First-principles data

orthorhombic Y₂Ge (No. 38) by r2SCAN => magnetic moment per atom 0.2 μB/atom
tetragonal Ni₃Pt₄ (No. 139) by r2SCAN => magnetic moment per atom 0.6 μB/atom
Na2MgMn2P2H2 (I4/mmm) by r2SCAN => magnetic moment per atom 0.0 μB/atom
monoclinic Si₂CO₂ (No. 4) by r²SCAN+rVV10 => magnetic moment per atom 0.0 μB/atom
cubic Gd₂Nb₂O₇ (No. 227) by r²SCANh (remark: the magnetic order is undecided) => magnetic moment per atom 0.0 μB/atom
CaPb2SnTe2Se2 (P4/mmm) by r²SCAN+rVV10 => magnetic moment per atom 0.0 μB/atom
tetragonal NdPd₃H₄ (No. 113) by r²SCAN+rVV10 (remark: 4f moments left out) => magnetic moment per atom 0.0 μB/atom
Re2Si (Pnma) by r2SCAN => magnetic moment per atom 0.0 μB/atom
monoclinic SrInRuO₅ (No. 15) by r2SCAN => magnetic moment per atom 0.0 μB/atom
monoclinic GaTi₂SiN₅ (No. 11) by r2SCAN => magnetic moment per atom 0.0 μB/atom
tetragonal FeN (No. 136) by r2SCAN => magnetic moment per atom 0.0 μB/atom
hexagonal Ti₂Ta₃Nb₄WS₁₆ (No. 187) by r²SCAN+rVV10 (remark: the magnetic order is undecided) => magnetic moment per atom 0.1 μB/atom
tetragonal Th₃SbAs₃ (No. 81) by r²SCAN+rVV10 => magnetic moment per atom 0.0 μB/atom
monoclinic BiSe₂ (No. 12) by r²SCAN+rVV10 => magnetic moment per atom 0.0 μB/atom
Hf3S5 (P21) by r²SCAN+rVV10 => magnetic moment per atom 0.0 μB/atom
tetragonal SrTiO₂ (No. 129) by r²SCAN+U => magnetic moment per atom 0.0 μB/atom
trigonal Hf₄VC₃S₂ (No. 164) by PBEsol => magnetic moment per atom 0.0 μB/atom
orthorhombic Cu₃SF (No. 57) by r²SCAN+rVV10 => magnetic moment per atom 0.0 μB/atom
In5Ge3 (P21/m) by r2SCAN => magnetic moment per atom 0.0 μB/atom
Co2NbIn (Fm-3m) by r2SCAN => magnetic moment per atom 0.5 μB/atom
hexagonal NaBaTaReO₆ (No. 186) by HSE06 => magnetic moment per atom 0.0 μB/atom
monoclinic Cs₂BiCu₃F₁₁ (No. 8) by r²SCAN+U => magnetic moment per atom 0.0 μB/atom
SrMgF4 (Cmc21) by r2SCAN => magnetic moment per atom 0.0 μB/atom
monoclinic Pt₃P₄ (No. 7) by r²SCAN+rVV10 => magnetic moment per atom 0.0 μB/atom
CoRh2 (Immm) by r2SCAN => magnetic moment per atom 1.3 μB/atom
WOSe (Pnma) by r²SCAN+rVV10 => magnetic moment per atom 0.0 μB/atom
rhombohedral ZrVO₃ (No. 161) by r²SCAN+U => magnetic moment per atom 0.0 μB/atom
YIn2N3 (Cmc21) by r²SCAN+rVV10 => magnetic moment per atom 0.0 μB/atom
MnFeSn4 (P4/nbm) by r2SCAN => magnetic moment per atom 0.0 μB/atom
hexagonal Ti₂Mn₃Si (No. 194) by r2SCAN (remark: the magnetic order is undecided) => magnetic moment per atom 0.2 μB/atom
trigonal FeHfNS₂ (No. 156) by r²SCAN+rVV10 => magnetic moment per atom 0.2 μB/atom
orthorhombic Mn₂Pd (No. 63) by r²SCAN+rVV10 => magnetic moment per atom 0.0 μB/atom